At the DFT-HSE06 level, the (100) surface of Cs2TcBr4I2 (space group #139) (15.5 Å film) shows a density of states within about 0.2 eV of the Fermi level of 0.521 states/eV per atom. According to DFT-r2SCAN, a 2D sheet of GaSF (space group #160) (1 layer) (remark: doubtful) has an electron affinity of 3.25 eV.